First-principles data

Crystal, Space group, System, Theory, Result
cubic lanthanum sesquioxide, Ia3̄, Naᵢ center, DD-RSH-CAM, Na–O nearest-neighbour bond length for charge +1 2.42 Å; Na–O nearest-neighbour bond length for charge 0 2.36 Å
PbZrO3, Pbam, interstitial Na, HSE06, Na–O nearest-neighbour bond length for charge +1 2.16 Å